Computed values

With r²SCAN, we obtain for Ti3NSe3 in P21/m a magnetic moment of 0.00 μB/atom.

Calculations on K4NaNp3O12 in Im-3m with r²SCAN yield a magnetic moment of 0.00 μB/atom.